Simulation summary

Task: estimate the LAK ΔSCF on r2SCAN geometries result for a Ga atom (neighbours O at 1.83, 1.83 and 1.86 Å; H at 1.67 Å; nearest metal In at 3.03 Å; 1.67 Å from the defect) at an O vacancy holding two H (charge +2; as one H on metal and a hydroxyl; the missing O was bonded to 2 In, 1 Ga and 1 Zn; nearest metals Ga at 1.7 Å, Zn at 2.0 Å, In at 2.6 Å, In at 2.9 Å and Ga at 3.1 Å) in amorphous InGaZnO4 of low density (5.53 g/cm³) (remark: not checked against measurements; a learned potential made the glass; without the cell's charged background, about 0.2 eV higher per unit of positive charge).
Answer: Ga 2p core-level binding energy shift relative to the Ga average in the defect-free film 0.56 eV